Compound, Case, Method, Remark, Partial charge (Bader) on the reacting silicon at the transition state [e], Partial charge (Bader) on the reacting oxygen at the transition state [e], Partial charge (Bader) on the reacting carbon at the transition state [e], Partial charge (Bader) on the reacting fluorine at the transition state [e]
"SiO₂(101) (α-cristobalite, 4.9 F/nm²)", "etch step (*O)2SiF2 + CH3F(g) → (*O)SiF3 + *OCH3 (CH3F breaking the Si-O back bond; once the site has reacted with 1 HF), 1.63 nm² surface cell", r²SCAN+rVV10, charges from the smooth valence density, 3.29, -1.50, 0.01, -0.77